Simulation summary

the Ti-Mo-Ru compound TiMoRu2 [P4/mmm, tetragonal] was studied in DFT-PBEsol, where its lowest optical phonon frequency at Γ (imaginary shown as negative) equals 134.9 cm^-1.